DFT results

We ran r2SCAN+rVV10 on trigonal GaSiIO₆ (P312, #149) and found that its formation energy is -1.38 eV/atom. When tetragonal Fe₄Al₃Si (P4/mmm, #123) is calculated with DFT-HSE06 (remark: doubtful: it relaxed to a cell whose proportions differ from the given one's by over 8%), the formation energy is -0.07 eV/atom. We ran DFT-r2SCAN on monoclinic Sr₂ZnCd₃Ge₂Si₂ (C2, #5) and found that its formation energy is -0.31 eV/atom. We ran DFT-r2SCAN on rhombohedral SnGeSi₆ (R3, #146) and found that its formation energy is 0.22 eV/atom. We ran DFT (LDA) on monoclinic Sn₂GeSi (C2/m, #12) and found that its formation energy is 0.09 eV/atom. When tetragonal BeCdSn₂P₄ (I4̄, #82) is calculated with r2SCAN+D3(BJ), the formation energy is -0.21 eV/atom. We ran DFT (LDA) on triclinic Ba₂Y₂Zn₃Ag₅ (P1, #1) (remark: doubtful: it includes the strain energy of another functional's geometry) and found that its formation energy is -0.21 eV/atom. We ran DFT-r2SCAN on hexagonal Ti₄AsInN₂ (P6̄m2, #187) and found that its formation energy is -1.33 eV/atom. We ran RPA@PBEsol on ZnCo2Ga (Fm-3m) (remark: doubtful: it includes the strain energy of another functional's geometry) and found that its formation energy is -0.14 eV/atom. We ran SOGGA11 on hexagonal Ti₄InAl (P6̄m2, #187) and found that its formation energy is -0.20 eV/atom. When NaLi3Be2Te3S (Cm) is calculated with PET-MAD-S 1.6 (machine-learned potential), the formation energy is -0.94 eV/atom. When chalcopyrite ZnGeSb₂ is calculated with DFT (LDA), the formation energy is 0.02 eV/atom.